Simulation summary

outward migration of atomic oxygen at the silicon-terminated (011) surface of PtSi, axes b < a < c, the most weakly bound atom of an adsorbed layer of 5.1 O atoms/nm² (4 per cell), with the others left on the surface, from its most stable site 2.37 to 4.73 Å deep to that up to 2.37 Å deep by rev-vdW-DF2 (remark: not checked against measurements; the layer reconstructs the surface, and other reconstructions may be lower; a host atom moved far off its site) => rate prefactor (300 °C) 5.2e+12 s⁻¹